DFT results

We ran GGA-PBE on MnNb2O6 [Pbcn] and found that its E_form is -2.42 eV/atom.
When Cd₄As₂Br₃ [No. 205] (on the r2SCAN+rVV10 structure) is calculated with G0W0 from r2SCAN, plus r2SCAN's shift by spin-orbit coupling, the computed energy gap is 2.12 eV.